{"formula": "C10H17O2PS", "sg": "C2", "xc": "r²SCAN+rVV10", "nearest neighbours (H–O) [Å]": 0.98, "nearest neighbours (C–H) [Å]": 1.09, "nearest neighbours (C–O) [Å]": 1.42, "nearest neighbours (C–C) [Å]": 1.51, "nearest neighbours (C–P) [Å]": 1.81, "nearest neighbours (P–S) [Å]": 1.95}
{"formula": "Rb2KPaF8", "sg": "I-4m2", "xc": "DFT (r2SCAN)", "nearest neighbours (Pa–F) [Å]": 2.22, "nearest neighbours (K–F) [Å]": 2.76, "nearest neighbours (Rb–F) [Å]": 2.79}
{"formula": "ordered Ta0.5Nb0.5FeB", "sg": "Amm2", "xc": "DFT (r2SCAN)", "nearest neighbours (B–B) [Å]": 1.81, "nearest neighbours (Fe–B) [Å]": 2.36, "nearest neighbours (Ta–B) [Å]": 2.37, "nearest neighbours (Nb–B) [Å]": 2.38}
{"formula": "ordered Hf0.5Zr0.5Fe", "sg": "Fm-3m", "xc": "DFT (r2SCAN)", "nearest neighbours (Hf–Fe) [Å]": 2.74, "nearest neighbours (Zr–Fe) [Å]": 2.74}
{"formula": "PaHTeBr", "sg": "R3m", "xc": "r²SCAN+rVV10", "nearest neighbours (Pa–H) [Å]": 2.31, "nearest neighbours (H–Br) [Å]": 2.98, "nearest neighbours (Pa–Te) [Å]": 3.06}
{"formula": "In4SnSe7", "sg": "Pc", "xc": "r²SCAN+rVV10", "nearest neighbours (In–Se) [Å]": 2.53, "nearest neighbours (Sn–Se) [Å]": 2.77}
{"formula": "Ni5Ir4", "sg": "I4/mmm", "xc": "DFT (r2SCAN)", "nearest neighbours (Ni–Ir) [Å]": 2.54, "nearest neighbours (Ni–Ni) [Å]": 2.54}
{"formula": "K3PuCl6", "sg": "R-3", "xc": "r²SCAN+rVV10", "nearest neighbours (Pu–Cl) [Å]": 2.72, "nearest neighbours (K–Cl) [Å]": 3.07}
{"formula": "Fr2PbF4", "sg": "I4/mmm", "xc": "DFT (r2SCAN)", "nearest neighbours (Pb–F) [Å]": 2.42, "nearest neighbours (Fr–F) [Å]": 2.96}
{"formula": "Ag4Br3F2", "sg": "C2/c", "xc": "DFT (r2SCAN)", "nearest neighbours (Ag–F) [Å]": 2.21, "nearest neighbours (Ag–Br) [Å]": 2.63}
{"formula": "Na5B2P3O13", "sg": "P2_1", "xc": "DFT (r2SCAN)", "nearest neighbours (B–O) [Å]": 1.42, "nearest neighbours (P–O) [Å]": 1.50, "nearest neighbours (Na–O) [Å]": 2.20}
{"formula": "Ca3Ce2PuP6", "sg": "C2/m", "xc": "DFT (r2SCAN)", "nearest neighbours (Pu–P) [Å]": 2.81, "nearest neighbours (Ce–P) [Å]": 2.84, "nearest neighbours (Ca–P) [Å]": 2.97}
{"formula": "Er2Ni2Al", "sg": "Immm", "xc": "DFT (r2SCAN)", "nearest neighbours (Ni–Ni) [Å]": 2.48, "nearest neighbours (Ni–Al) [Å]": 2.51, "nearest neighbours (Er–Ni) [Å]": 2.82}
{"formula": "Ti2O3", "sg": "C2/m", "xc": "r²SCAN+U", "nearest neighbours (Ti–O) [Å]": 1.88}
{"formula": "Y3Pt3Zn", "sg": "Cmcm", "xc": "DFT (r2SCAN)", "nearest neighbours (Pt–Zn) [Å]": 2.57, "nearest neighbours (Pt–Pt) [Å]": 2.83, "nearest neighbours (Y–Pt) [Å]": 2.85}
{"formula": "TiAg4Zn5", "sg": "P4/mmm", "xc": "DFT (r2SCAN)", "nearest neighbours (Ag–Zn) [Å]": 2.75, "nearest neighbours (Ti–Zn) [Å]": 2.78}
{"formula": "LaNiRh", "sg": "P-6m2", "xc": "DFT (r2SCAN)", "nearest neighbours (Ni–Rh) [Å]": 2.39, "nearest neighbours (La–Ni) [Å]": 3.14}
{"formula": "SrNiCuAl5", "sg": "Imm2", "xc": "DFT (r2SCAN)", "nearest neighbours (Ni–Al) [Å]": 2.28, "nearest neighbours (Cu–Al) [Å]": 2.36, "nearest neighbours (Sr–Cu) [Å]": 3.23}
{"formula": "RbBa4F10", "sg": "I4/mmm", "xc": "DFT (r2SCAN)", "nearest neighbours (Ba–F) [Å]": 2.67, "nearest neighbours (Rb–F) [Å]": 2.86}
{"formula": "Y2ScNi2", "sg": "C2/m", "xc": "DFT (r2SCAN)", "nearest neighbours (Ni–Ni) [Å]": 2.57, "nearest neighbours (Sc–Ni) [Å]": 2.60, "nearest neighbours (Y–Ni) [Å]": 2.77}
{"formula": "RbHg2Br4", "sg": "P1", "xc": "r²SCAN+rVV10", "nearest neighbours (Hg–Br) [Å]": 2.54, "nearest neighbours (Hg–Hg) [Å]": 2.60, "nearest neighbours (Rb–Br) [Å]": 3.35}
{"formula": "Tl2Fe2O7", "sg": "R-3m", "xc": "r²SCAN+U", "nearest neighbours (Fe–O) [Å]": 1.90, "nearest neighbours (Tl–O) [Å]": 2.15}
{"formula": "LiLa2Te4", "sg": "P2_1/m", "xc": "r²SCAN+rVV10", "nearest neighbours (Li–Te) [Å]": 2.60, "nearest neighbours (La–Te) [Å]": 3.18}
{"formula": "Cs2CoFeSe4", "sg": "Fddd", "xc": "r²SCAN+rVV10", "nearest neighbours (Co–Se) [Å]": 2.33, "nearest neighbours (Fe–Se) [Å]": 2.35, "nearest neighbours (Cs–Se) [Å]": 3.64}